Calculations on the ligand dissociation step Ir(acac)(CO)(ad) → acac(ad) + Ir(CO)(ad) on the (211) facet of Ir (acac: acetylacetonate) with rev-vdW-DF2 (remark: the barrier may be too low, as DFT didn't follow the whole path) yield a d(Ir–O) at the transition state for the bond being cleaved of 3.61 Å, an imaginary frequency of the transition state (magnitude, rigid slab) of 55 cm-1, a q_Bader(ads) at the TS of -0.30 e and a zero-point energy correction to the forward activation energy of -0.02 eV.